When the ionizing collision of an electron with a free GaCl$_2$(PH$_3$) molecule producing GaCl(PH$_3$) + Cl⁺ + 2e is calculated with r2SCAN-D4//ωB97X-D3(BJ) (remark: not checked against measurements), the thermochemical threshold energy at 0 K is 15.62 eV.
When the gas-phase dissociative electron attachment e⁻ + Ru(CNMe) → Ru + CNMe⁻ (as loosely held pieces) (CNMe: methyl isocyanide) is calculated with PBE0-D3(BJ)//ωB97X-D3(BJ) (remark: not checked against measurements; an atom's spin-orbit lowering may be too small), the thermochemical threshold energy at 0 K is 2.25 eV.
We ran ωB97M-V//ωB97X-D3(BJ) on the gas-phase ion-pair formation e⁻ + Sn(NHMe)(NEtMe) → Sn(NHMe)⁻ + NEtMe⁺ (rearranged) + e⁻ (remark: not checked against measurements) and found that its thermochemical threshold energy at 0 K is 7.25 eV.
When the gas-phase dissociative ionization e⁻ + SnMe3(NEt2) → SnMe2(NEt2)⁺ + CH3 + 2 e⁻ is calculated with ωB97M-V//ωB97X-D3(BJ) (remark: not checked against measurements), the thermochemical threshold energy at 0 K is 8.78 eV.